With r2SCAN, we obtain for a zinc-on-carbon substitution (Zn(C)) in cubic ZrC (zirconium carbide) (Fm3̄m) (remark: not checked against measurements) a solution energy (against bulk Zn and diamond) of 3.29 eV.

Calculations on Mn on Pd's site in Pd2Si (P-62m) (the lowest of the inequivalent sites, rich limits set by the pure elements or spontaneous vacancies, ignoring other compounds) with RPBE on r2SCAN geometries (remark: not checked against measurements) yield a solution energy (Pd-rich, Mn from bulk Mn) of 0.71 eV and a solution energy (Si-rich, Mn from bulk Mn) of -0.29 eV.

Calculations on an excess Ni atom in non-crystalline TiSi₂O₆ (charge q = +1, E_F − E_VBM = E_g/2, mean of the per-cell minimum-energy sites) with r2SCAN+rVV10 on r2SCAN geometries (remark: not checked against measurements; a learned potential made the glass; the glass settled further in some cells) yield a solution energy (against bulk Ni) of 0.56 eV and a solution energy (against a free Ni atom) of -4.29 eV.

With optB86b-vdW on r2SCAN geometries, we obtain for a gallium-on-nitrogen substitution (Ga(N)) in trigonal Ta₂N (tantalum nitride) (P3̄1m) (lowest of the nonequivalent sites, elemental-reference or zero-vacancy-energy bounds for the rich limits, equilibrium with other compounds disregarded) (remark: not checked against measurements) a solution energy (Ta-rich, Ga from bulk Ga) of 3.47 eV and a solution energy (N-rich, Ga from bulk Ga) of 6.57 eV.

Calculations on Sn on Hf's site in HfC (Fm-3m) with PBEsol on r2SCAN geometries (remark: not checked against measurements) yield a solution energy (against bulk Sn and bulk Hf) of 6.06 eV.

Calculations on phosphorus in an interstitial position (Pᵢ) in cubic TiC (titanium carbide) (Fm3̄m) (minimum-energy P_C kick-out configuration, P adjacent to 1 C and 6 Ti, C host atoms displaced from lattice sites, P delivered from PH₃ with release of H₂) with r2SCAN (remark: not checked against measurements; the lowest interstitial has a host atom off its site, which may take a high barrier to reach; in the undisturbed crystal it would dissolve less, bind to vacancies more strongly and perhaps move faster) yield a solution energy (without zero-point energy) of 4.22 eV and a solution energy (with zero-point energy) of 4.06 eV.

With RPBE on r2SCAN geometries, we obtain for zinc in an interstitial position (Znᵢ) in orthorhombic ZrSi₂ (zirconium silicide) (Cmcm) (remark: not checked against measurements) a solution energy (against bulk Zn) of 2.17 eV.

Calculations on a gallium-on-tungsten substitution (Ga(W)) in cubic WN (tungsten nitride) (Pm3̄m) with optB86b-vdW on r2SCAN geometries (remark: not checked against measurements) yield a solution energy (against bulk Ga and bulk W) of 2.75 eV.